Calculated properties

With transition-state theory with Eckart tunneling on ωB97M-V//ωB97X-D3(BJ), we obtain for the gas-phase abstraction by CH3 from Mo(N(CH3)2)4, giving Mo(CH3NCH2)(N(CH3)2)3 + CH4 (remark: not checked against measurements; overstated, as the saddle lies below the reactants) a log10 of the high-pressure-limit rate constant (cm³ molecule⁻¹ s⁻¹) at 100 °C of -15.7, a log10 of the high-pressure-limit rate constant (cm³ molecule⁻¹ s⁻¹) at 200 °C of -15.4, a log10 of the high-pressure-limit rate constant (cm³ molecule⁻¹ s⁻¹) at 300 °C of -15.2 and a log10 of the high-pressure-limit rate constant (cm³ molecule⁻¹ s⁻¹) at 400 °C of -15.0.

Calculations on the protonolysis reaction RhF6 + (CH3)3CNH2 → Rh((CH3)3CNH)F5 + HF in the gas phase with transition-state theory with Eckart tunneling on r2SCAN-D4//ωB97X-D3(BJ) (remark: the same calculation in ωB97M-V missed its lab check on rates; in ωB97M-V at 300 °C it's limited by collisions, so only an upper bound; overstated, as the saddle lies below the reactants) yield a log10 of the high-pressure-limit rate constant (cm³ molecule⁻¹ s⁻¹) at 100 °C of -11.0, a log10 of the high-pressure-limit rate constant (cm³ molecule⁻¹ s⁻¹) at 200 °C of -11.5, a log10 of the high-pressure-limit rate constant (cm³ molecule⁻¹ s⁻¹) at 300 °C of -11.8 and a log10 of the high-pressure-limit rate constant (cm³ molecule⁻¹ s⁻¹) at 400 °C of -11.9.

Calculations on WCl6 + CH3SH → W(CH3S)Cl5 + HCl (gas-phase protonolysis) with transition-state theory with Eckart tunneling on r2SCAN-D4//ωB97X-D3(BJ) (ωB97X-V for some structures) (remark: the same calculation in ωB97M-V missed its lab check on rates) yield a log10 of the high-pressure-limit rate constant (cm³ molecule⁻¹ s⁻¹) at 100 °C of -25.6, a log10 of the high-pressure-limit rate constant (cm³ molecule⁻¹ s⁻¹) at 200 °C of -23.1, a log10 of the high-pressure-limit rate constant (cm³ molecule⁻¹ s⁻¹) at 300 °C of -21.5 and a log10 of the high-pressure-limit rate constant (cm³ molecule⁻¹ s⁻¹) at 400 °C of -20.3.

Calculations on the gas-phase formation of Re(C2H5)F5 and Zn(C2H5)F from ReF6 and Zn(C2H5)2 via ligand exchange with transition-state theory with Eckart tunneling on PBE0-D3(BJ)//ωB97X-D3(BJ) (remark: not checked against measurements; strong spin-orbit coupling is left out) yield a log10 of the high-pressure-limit rate constant (cm³ molecule⁻¹ s⁻¹) at 100 °C of -21.4, a log10 of the high-pressure-limit rate constant (cm³ molecule⁻¹ s⁻¹) at 200 °C of -20.2, a log10 of the high-pressure-limit rate constant (cm³ molecule⁻¹ s⁻¹) at 300 °C of -19.3 and a log10 of the high-pressure-limit rate constant (cm³ molecule⁻¹ s⁻¹) at 400 °C of -18.7.

With transition-state theory with Eckart tunneling on PBE0-D3(BJ)//ωB97X-D3(BJ), we obtain for the gas-phase metathesis MoCl5 + Al(N(CH3)2)3 → Mo(N(CH3)2)Cl4 + Al(N(CH3)2)2Cl (remark: not checked against measurements; in ωB97M-V at 300 °C it's limited by collisions, so only an upper bound; overstated, as the saddle lies below the reactants) a log10 of the high-pressure-limit rate constant (cm³ molecule⁻¹ s⁻¹) at 100 °C of -9.7, a log10 of the high-pressure-limit rate constant (cm³ molecule⁻¹ s⁻¹) at 200 °C of -9.6, a log10 of the high-pressure-limit rate constant (cm³ molecule⁻¹ s⁻¹) at 300 °C of -9.6 and a log10 of the high-pressure-limit rate constant (cm³ molecule⁻¹ s⁻¹) at 400 °C of -9.5.

Calculations on the gas-phase formation of MoHCl3 and GeH3Cl from MoCl4 and GeH4 via ligand exchange with transition-state theory with Eckart tunneling on ωB97M-V//ωB97X-D3(BJ) (remark: not checked against measurements) yield a log10 of the high-pressure-limit rate constant (cm³ molecule⁻¹ s⁻¹) at 100 °C of -28.1, a log10 of the high-pressure-limit rate constant (cm³ molecule⁻¹ s⁻¹) at 200 °C of -24.9, a log10 of the high-pressure-limit rate constant (cm³ molecule⁻¹ s⁻¹) at 300 °C of -22.7 and a log10 of the high-pressure-limit rate constant (cm³ molecule⁻¹ s⁻¹) at 400 °C of -21.2.

Calculations on Cu(acac)2 + NH2 → Cu(CH3C(O)CHC(CH2)O)(acac) + NH3 in the gas phase (acac: acetylacetonate) with transition-state theory with Eckart tunneling on PW6B95-D3(BJ)//ωB97X-D3(BJ) (remark: not checked against measurements) yield a log10 of the high-pressure-limit rate constant (cm³ molecule⁻¹ s⁻¹) at 100 °C of -15.2, a log10 of the high-pressure-limit rate constant (cm³ molecule⁻¹ s⁻¹) at 200 °C of -14.8, a log10 of the high-pressure-limit rate constant (cm³ molecule⁻¹ s⁻¹) at 300 °C of -14.5 and a log10 of the high-pressure-limit rate constant (cm³ molecule⁻¹ s⁻¹) at 400 °C of -14.2.

With transition-state theory with Eckart tunneling on r2SCAN-D4//ωB97X-D3(BJ), we obtain for the gas-phase protolysis WO(CH3O)2Cl2 + CH3OH → WO(CH3O)3Cl + HCl (remark: the same calculation in ωB97M-V missed its lab check on rates; overstated, as the saddle lies below the reactants) a log10 of the high-pressure-limit rate constant (cm³ molecule⁻¹ s⁻¹) at 100 °C of -12.4, a log10 of the high-pressure-limit rate constant (cm³ molecule⁻¹ s⁻¹) at 200 °C of -12.8, a log10 of the high-pressure-limit rate constant (cm³ molecule⁻¹ s⁻¹) at 300 °C of -13.1 and a log10 of the high-pressure-limit rate constant (cm³ molecule⁻¹ s⁻¹) at 400 °C of -13.2.

Calculations on Ta(OH)2Cl3 + H2O → Ta(OH)3Cl2 + HCl (gas-phase protonolysis) with transition-state theory with Eckart tunneling on CCSD(T)//ωB97X-D3(BJ) (remark: the same calculation in ωB97M-V missed its lab check on rates; its basis overbinds saddles with such heavy atoms, so the barrier is probably too low) yield a log10 of the high-pressure-limit rate constant (cm³ molecule⁻¹ s⁻¹) at 100 °C of -14.4, a log10 of the high-pressure-limit rate constant (cm³ molecule⁻¹ s⁻¹) at 200 °C of -14.2, a log10 of the high-pressure-limit rate constant (cm³ molecule⁻¹ s⁻¹) at 300 °C of -14.1 and a log10 of the high-pressure-limit rate constant (cm³ molecule⁻¹ s⁻¹) at 400 °C of -13.9.

With transition-state theory with Eckart tunneling on ωB97M-V//ωB97X-D3(BJ), we obtain for the bimolecular gas-phase insertion step SiHCl + GeH4 → GeH3SiH2Cl (remark: this method missed its lab check on rates; a lower saddle may exist; may be far slower at low pressure) a log10 of the high-pressure-limit rate constant (cm³ molecule⁻¹ s⁻¹) at 100 °C of -15.6, a log10 of the high-pressure-limit rate constant (cm³ molecule⁻¹ s⁻¹) at 200 °C of -15.0, a log10 of the high-pressure-limit rate constant (cm³ molecule⁻¹ s⁻¹) at 300 °C of -14.6 and a log10 of the high-pressure-limit rate constant (cm³ molecule⁻¹ s⁻¹) at 400 °C of -14.3.

With transition-state theory with Eckart tunneling on ωB97M-V//ωB97X-D3(BJ), we obtain for the oxidative addition RuCl2(CO)2(g) + N2H4(g) → Ru(NH2)2Cl2(CO)2(g) (remark: this method missed its lab check on rates; spin-contaminated; may be far slower at low pressure; the pair may be trapped as a complex) a log10 of the high-pressure-limit rate constant (cm³ molecule⁻¹ s⁻¹) at 100 °C of -20.6, a log10 of the high-pressure-limit rate constant (cm³ molecule⁻¹ s⁻¹) at 200 °C of -19.3, a log10 of the high-pressure-limit rate constant (cm³ molecule⁻¹ s⁻¹) at 300 °C of -18.4 and a log10 of the high-pressure-limit rate constant (cm³ molecule⁻¹ s⁻¹) at 400 °C of -17.7.

With transition-state theory with Eckart tunneling on PBE0-D3(BJ)//ωB97X-D3(BJ), we obtain for the gas-phase ligand exchange B(CH2CH3)2(CH3) + Zn(C2H5)2 → B(CH2CH3)3 + Zn(C2H5)(CH3) (remark: not checked against measurements) a log10 of the high-pressure-limit rate constant (cm³ molecule⁻¹ s⁻¹) at 100 °C of -18.9, a log10 of the high-pressure-limit rate constant (cm³ molecule⁻¹ s⁻¹) at 200 °C of -18.5, a log10 of the high-pressure-limit rate constant (cm³ molecule⁻¹ s⁻¹) at 300 °C of -18.1 and a log10 of the high-pressure-limit rate constant (cm³ molecule⁻¹ s⁻¹) at 400 °C of -17.9.

With transition-state theory with Eckart tunneling on CCSD(T)//ωB97X-D3(BJ), we obtain for the protonolysis reaction ZrCl4 + (CH3)2NNH2 → Zr(CH3N(CH3)NH)Cl3 + HCl in the gas phase (remark: the same calculation in ωB97M-V missed its lab check on rates; its basis overbinds saddles with such heavy atoms, so the barrier is probably too low) a log10 of the high-pressure-limit rate constant (cm³ molecule⁻¹ s⁻¹) at 100 °C of -15.3, a log10 of the high-pressure-limit rate constant (cm³ molecule⁻¹ s⁻¹) at 200 °C of -15.2, a log10 of the high-pressure-limit rate constant (cm³ molecule⁻¹ s⁻¹) at 300 °C of -15.1 and a log10 of the high-pressure-limit rate constant (cm³ molecule⁻¹ s⁻¹) at 400 °C of -15.0.

Calculations on the gas-phase oxidative addition NbCp(CO)3 + CH4 → NbH(CH3)Cp(CO)3 with transition-state theory with Eckart tunneling on r2SCAN-D4//ωB97X-D3(BJ) (remark: the same calculation in ωB97M-V missed its lab check on rates; part of the path wasn't followed, so the barrier may be higher; may be far slower at low pressure) yield a log10 of the high-pressure-limit rate constant (cm³ molecule⁻¹ s⁻¹) at 100 °C of -20.6, a log10 of the high-pressure-limit rate constant (cm³ molecule⁻¹ s⁻¹) at 200 °C of -19.0, a log10 of the high-pressure-limit rate constant (cm³ molecule⁻¹ s⁻¹) at 300 °C of -17.8 and a log10 of the high-pressure-limit rate constant (cm³ molecule⁻¹ s⁻¹) at 400 °C of -17.0.

With transition-state theory with Eckart tunneling on ωB97M-V//ωB97X-D3(BJ), we obtain for the oxidative addition RhCl3(g) + H2O(g) → RhH(OH)Cl3(g) (remark: this method missed its lab check on rates; a ground state's spin is unsure; needs a change of spin, so may be far slower; may be far slower at low pressure; a path in another spin may be far faster) a log10(k∞/cm³ molecule⁻¹ s⁻¹) at 100 °C on the triplet surface of -34.4, a log10(k∞/cm³ molecule⁻¹ s⁻¹) at 200 °C on the triplet surface of -29.8, a log10(k∞/cm³ molecule⁻¹ s⁻¹) at 300 °C on the triplet surface of -26.7 and a log10(k∞/cm³ molecule⁻¹ s⁻¹) at 400 °C on the triplet surface of -24.5.

With transition-state theory with Eckart tunneling on PBE0-D3(BJ)//ωB97X-D3(BJ), we obtain for the gas-phase ligand exchange In(CH3)3 + Si(CH3)3(N(CH3)2) → In(N(CH3)2)(CH3)2 + Si(CH3)4 (remark: not checked against measurements) a log10 of the high-pressure-limit rate constant (cm³ molecule⁻¹ s⁻¹) at 100 °C of -35.6, a log10 of the high-pressure-limit rate constant (cm³ molecule⁻¹ s⁻¹) at 200 °C of -31.9, a log10 of the high-pressure-limit rate constant (cm³ molecule⁻¹ s⁻¹) at 300 °C of -29.4 and a log10 of the high-pressure-limit rate constant (cm³ molecule⁻¹ s⁻¹) at 400 °C of -27.6.

With transition-state theory with Eckart tunneling on r2SCAN-D4//ωB97X-D3(BJ), we obtain for the oxidative addition Cu(acac)(g) + SiH2Cl2(g) → CuH(SiHCl2)(acac)(g) (acac: acetylacetonate) (remark: the same calculation in ωB97M-V missed its lab check on rates; a lower saddle may exist; needs a change of spin, so may be far slower; may be far slower at low pressure; a path in another spin may be far faster) a log10(k∞/cm³ molecule⁻¹ s⁻¹) at 100 °C on the triplet surface of -35.7, a log10(k∞/cm³ molecule⁻¹ s⁻¹) at 200 °C on the triplet surface of -31.2, a log10(k∞/cm³ molecule⁻¹ s⁻¹) at 300 °C on the triplet surface of -28.4 and a log10(k∞/cm³ molecule⁻¹ s⁻¹) at 400 °C on the triplet surface of -26.3.

With transition-state theory with Eckart tunneling on PW6B95-D3(BJ)//ωB97X-D3(BJ), we obtain for the gas-phase abstraction Al(CH3CH(CH3)O)(CH3)2 + CF3 → Al(CH3CH(CH2)O)(CH3)2 + CHF3 a log10 of the high-pressure-limit rate constant (cm³ molecule⁻¹ s⁻¹) at 100 °C of -18.2, a log10 of the high-pressure-limit rate constant (cm³ molecule⁻¹ s⁻¹) at 200 °C of -17.7, a log10 of the high-pressure-limit rate constant (cm³ molecule⁻¹ s⁻¹) at 300 °C of -17.3 and a log10 of the high-pressure-limit rate constant (cm³ molecule⁻¹ s⁻¹) at 400 °C of -16.9.

Calculations on the gas-phase reaction between Nb(CH3)3Cl2 and CH3 yielding Nb(CH3)3Cl and CH3Cl by abstraction with transition-state theory with Eckart tunneling on ωB97M-V//ωB97X-D3(BJ) (remark: not checked against measurements) yield a log10 of the high-pressure-limit rate constant (cm³ molecule⁻¹ s⁻¹) at 100 °C of -22.1, a log10 of the high-pressure-limit rate constant (cm³ molecule⁻¹ s⁻¹) at 200 °C of -20.0, a log10 of the high-pressure-limit rate constant (cm³ molecule⁻¹ s⁻¹) at 300 °C of -18.7 and a log10 of the high-pressure-limit rate constant (cm³ molecule⁻¹ s⁻¹) at 400 °C of -17.7.

Calculations on the gas-phase protolysis WO2(OH)Cl + H2O → WO2(OH)2 + HCl with transition-state theory with Eckart tunneling on r2SCAN-D4//ωB97X-D3(BJ) (remark: the same calculation in ωB97M-V missed its lab check on rates) yield a log10 of the high-pressure-limit rate constant (cm³ molecule⁻¹ s⁻¹) at 100 °C of -17.7, a log10 of the high-pressure-limit rate constant (cm³ molecule⁻¹ s⁻¹) at 200 °C of -16.9, a log10 of the high-pressure-limit rate constant (cm³ molecule⁻¹ s⁻¹) at 300 °C of -16.3 and a log10 of the high-pressure-limit rate constant (cm³ molecule⁻¹ s⁻¹) at 400 °C of -15.9.

Calculations on the gas-phase formation of MoO2ClF and SiCl3F from MoO2F2 and SiCl4 via ligand exchange with transition-state theory with Eckart tunneling on CCSD(T)//ωB97X-D3(BJ) (remark: not checked against measurements; its basis overbinds saddles with such heavy atoms, so the barrier is probably too low) yield a log10 of the high-pressure-limit rate constant (cm³ molecule⁻¹ s⁻¹) at 100 °C of -22.9, a log10 of the high-pressure-limit rate constant (cm³ molecule⁻¹ s⁻¹) at 200 °C of -21.2, a log10 of the high-pressure-limit rate constant (cm³ molecule⁻¹ s⁻¹) at 300 °C of -20.0 and a log10 of the high-pressure-limit rate constant (cm³ molecule⁻¹ s⁻¹) at 400 °C of -19.2.

Calculations on SiF4 + CH3SH → SiF3SCH3 + HF (gas-phase protonolysis) with transition-state theory with Eckart tunneling on ωB97M-V//ωB97X-D3(BJ) (remark: this method missed its lab check on rates) yield a log10 of the high-pressure-limit rate constant (cm³ molecule⁻¹ s⁻¹) at 100 °C of -34.9, a log10 of the high-pressure-limit rate constant (cm³ molecule⁻¹ s⁻¹) at 200 °C of -30.5, a log10 of the high-pressure-limit rate constant (cm³ molecule⁻¹ s⁻¹) at 300 °C of -27.5 and a log10 of the high-pressure-limit rate constant (cm³ molecule⁻¹ s⁻¹) at 400 °C of -25.4.

With transition-state theory with Eckart tunneling on ωB97M-V//ωB97X-D3(BJ), we obtain for the gas-phase ligand exchange HfF4 + SnCl4 → HfClF3 + SnCl3F (remark: not checked against measurements; overstated, as the saddle lies below the reactants) a log10 of the high-pressure-limit rate constant (cm³ molecule⁻¹ s⁻¹) at 100 °C of -15.8, a log10 of the high-pressure-limit rate constant (cm³ molecule⁻¹ s⁻¹) at 200 °C of -14.2, a log10 of the high-pressure-limit rate constant (cm³ molecule⁻¹ s⁻¹) at 300 °C of -13.6 and a log10 of the high-pressure-limit rate constant (cm³ molecule⁻¹ s⁻¹) at 400 °C of -13.6.

With transition-state theory with Eckart tunneling on r2SCAN-D4//ωB97X-D3(BJ), we obtain for the gas-phase reaction Hf(MeCp)2(CH3)2 + Si(O)(OSiH3)2 → Hf(OSi(OSiH3)2(cyclo[C(CH3)CHCHCHCH]))(MeCp)(CH3)2 (second reactant: a molecular model of a silanone, which is an Si=O; surface modeled: silica) (remark: not checked against measurements; a lower saddle may exist) a log10 of the high-pressure-limit rate constant (cm³ molecule⁻¹ s⁻¹) at 100 °C of -21.1, a log10 of the high-pressure-limit rate constant (cm³ molecule⁻¹ s⁻¹) at 200 °C of -20.4, a log10 of the high-pressure-limit rate constant (cm³ molecule⁻¹ s⁻¹) at 300 °C of -20.0 and a log10 of the high-pressure-limit rate constant (cm³ molecule⁻¹ s⁻¹) at 400 °C of -19.6.

With transition-state theory with Eckart tunneling on r2SCAN-D4//ωB97X-D3(BJ), we obtain for the gas-phase abstraction Pt(CH3)2(cod) + Br → Pt(cyclo[CH2CH2CHCHCH2CHCHCH])(CH3)2 + HBr (cod: 1,5-cyclooctadiene) (remark: not checked against measurements) a log10 of the high-pressure-limit rate constant (cm³ molecule⁻¹ s⁻¹) at 100 °C of -9.6, a log10 of the high-pressure-limit rate constant (cm³ molecule⁻¹ s⁻¹) at 200 °C of -9.5, a log10 of the high-pressure-limit rate constant (cm³ molecule⁻¹ s⁻¹) at 300 °C of -9.5 and a log10 of the high-pressure-limit rate constant (cm³ molecule⁻¹ s⁻¹) at 400 °C of -9.5.

With transition-state theory with Eckart tunneling on CCSD(T)//ωB97X-D3(BJ), we obtain for Sn(CH3O)2Cl2 + CH3OH → Sn(CH3O)3Cl + HCl (gas-phase protonolysis) (remark: the same calculation in ωB97M-V missed its lab check on rates; its basis overbinds saddles with such heavy atoms, so the barrier is probably too low) a log10 of the high-pressure-limit rate constant (cm³ molecule⁻¹ s⁻¹) at 100 °C of -20.3, a log10 of the high-pressure-limit rate constant (cm³ molecule⁻¹ s⁻¹) at 200 °C of -19.1, a log10 of the high-pressure-limit rate constant (cm³ molecule⁻¹ s⁻¹) at 300 °C of -18.3 and a log10 of the high-pressure-limit rate constant (cm³ molecule⁻¹ s⁻¹) at 400 °C of -17.7.

With transition-state theory with Eckart tunneling on ωB97M-V//ωB97X-D3(BJ), we obtain for the gas-phase protolysis of bis(ethylene)(cyclopentadienyl)rhodium(I) with PH3 to Rh(C2H4)2(PH2) + CpH (remark: this method missed its lab check on rates) a log10 of the high-pressure-limit rate constant (cm³ molecule⁻¹ s⁻¹) at 100 °C of -34.5, a log10 of the high-pressure-limit rate constant (cm³ molecule⁻¹ s⁻¹) at 200 °C of -30.2, a log10 of the high-pressure-limit rate constant (cm³ molecule⁻¹ s⁻¹) at 300 °C of -27.3 and a log10 of the high-pressure-limit rate constant (cm³ molecule⁻¹ s⁻¹) at 400 °C of -25.2.

Calculations on NbCl2F3 + HCl → NbCl3F2 + HF (gas-phase protonolysis) with transition-state theory with Eckart tunneling on PW6B95-D3(BJ)//ωB97X-D3(BJ) (remark: the same calculation in ωB97M-V missed its lab check on rates) yield a log10 of the high-pressure-limit rate constant (cm³ molecule⁻¹ s⁻¹) at 100 °C of -17.6, a log10 of the high-pressure-limit rate constant (cm³ molecule⁻¹ s⁻¹) at 200 °C of -16.8, a log10 of the high-pressure-limit rate constant (cm³ molecule⁻¹ s⁻¹) at 300 °C of -16.2 and a log10 of the high-pressure-limit rate constant (cm³ molecule⁻¹ s⁻¹) at 400 °C of -15.7.

Calculations on the gas-phase abstraction Ru(cod)(CO)3 + NH2 → Ru(cyclo[CH2CH2CHCHCH2CHCHCH])(CO)3 + NH3 (cod: 1,5-cyclooctadiene) with transition-state theory with Eckart tunneling on ωB97M-V//ωB97X-D3(BJ) (remark: not checked against measurements) yield a log10 of the high-pressure-limit rate constant (cm³ molecule⁻¹ s⁻¹) at 100 °C of -15.1, a log10 of the high-pressure-limit rate constant (cm³ molecule⁻¹ s⁻¹) at 200 °C of -14.8, a log10 of the high-pressure-limit rate constant (cm³ molecule⁻¹ s⁻¹) at 300 °C of -14.6 and a log10 of the high-pressure-limit rate constant (cm³ molecule⁻¹ s⁻¹) at 400 °C of -14.3.

With transition-state theory with Eckart tunneling on CCSD(T)//ωB97X-D3(BJ), we obtain for the gas-phase formation of InH2F and SiH3F from InHF2 and SiH4 via ligand exchange (remark: not checked against measurements; overstated, as the saddle lies below the reactants; its basis overbinds saddles with such heavy atoms, so the barrier is probably too low) a log10 of the high-pressure-limit rate constant (cm³ molecule⁻¹ s⁻¹) at 100 °C of -13.8, a log10 of the high-pressure-limit rate constant (cm³ molecule⁻¹ s⁻¹) at 200 °C of -13.6, a log10 of the high-pressure-limit rate constant (cm³ molecule⁻¹ s⁻¹) at 300 °C of -13.5 and a log10 of the high-pressure-limit rate constant (cm³ molecule⁻¹ s⁻¹) at 400 °C of -13.3.

Calculations on the gas-phase oxidative addition PtCl2(CO) + PH3 → PtH(PH2)Cl2(CO) with transition-state theory with Eckart tunneling on r2SCAN-D4//ωB97X-D3(BJ) (remark: the same calculation in ωB97M-V missed its lab check on rates; in ωB97M-V at 300 °C it's limited by collisions, so only an upper bound; overstated, as the saddle lies below the reactants; may be far slower at low pressure; the pair may be trapped as a complex) yield a log10 of the high-pressure-limit rate constant (cm³ molecule⁻¹ s⁻¹) at 100 °C of -9.4, a log10 of the high-pressure-limit rate constant (cm³ molecule⁻¹ s⁻¹) at 200 °C of -9.3, a log10 of the high-pressure-limit rate constant (cm³ molecule⁻¹ s⁻¹) at 300 °C of -9.3 and a log10 of the high-pressure-limit rate constant (cm³ molecule⁻¹ s⁻¹) at 400 °C of -9.3.

Calculations on the gas-phase formation of AlH(CH3)Cl and Sn(CH3)Cl3 from AlH(CH3)2 and SnCl4 via ligand exchange with transition-state theory with Eckart tunneling on ωB97M-V//ωB97X-D3(BJ) (remark: not checked against measurements; overstated, as the saddle lies below the reactants) yield a log10 of the high-pressure-limit rate constant (cm³ molecule⁻¹ s⁻¹) at 100 °C of -15.1, a log10 of the high-pressure-limit rate constant (cm³ molecule⁻¹ s⁻¹) at 200 °C of -15.1, a log10 of the high-pressure-limit rate constant (cm³ molecule⁻¹ s⁻¹) at 300 °C of -15.0 and a log10 of the high-pressure-limit rate constant (cm³ molecule⁻¹ s⁻¹) at 400 °C of -14.9.